First-principles data

low-density amorphous InGaZnO₄ (4.75 g/cm³), Ga atom (bonded to 4 O at 1.81 to 1.90 Å) (the lower in coupling of 2 such), defect-free, quenched sample 6 by r2SCAN meta-GGA (remark: such values missed their lab check; a learned potential made the glass) → ⁷¹Ga quadrupole coupling constant (C_Q) -12.9 MHz, quadrupole asymmetry parameter η 0.84